Calculated properties

According to r²SCAN+rVV10, the reaction Ta-N + HCl → Ta-Cl + H-N of one molecule with one Ta-N bond in amorphous Ta3N5 (at one 2 Å bond picked for a low transition state, with the attacked Ta bonded to 5 N, and the leaving N to 3 Ta at angles of 113° and 137° to the bond, in the product) (remark: a learned potential made the glass; other bonds change too; the molecule splits at another bond first; the attacked bond doesn't fully break) has a q_Bader(attacked Ta) of 2.56 e, a QTAIM charge of the leaving N atom of -1.56 e, a Bader charge q of the Cl from the incoming molecule of -0.64 e and a Bader charge q(H) of the transferred atom of 0.46 e.